First-principles data

transition-state theory on rev-vdW-DF2//r2SCAN+rVV10 predicts that the reaction Ru(dmbd)(CO)3 → Ru(dmbd)(CO)2* + CO (Ru(dmbd)(CO)3 = tricarbonyl(2,3-dimethylbutadiene)ruthenium) at a full inhibitor layer of bis(dimethylamino)dimethylsilane (bound by SiMe2(NMe2)2 + H* → SiC4H12N* + C2H7N; 0.7 per nm²) on amorphous SiO2 with a methylated surface, used as a model of SiOCH, having 2.8 Si-CH3 and 1.4 OH per square nanometer (surface cell area 1.45 nm², p = 10 Pa) (remark: not checked against measurements; from a constrained structure, not a true saddle; one patch of a glass that a learned potential made; the constraint may raise the top; the slab may have a lower form; the true top may be higher; with estimated vibrations) has a log10 k_fwd (k_fwd in s⁻¹, adsorbed reactant) at 250 °C of -15.2.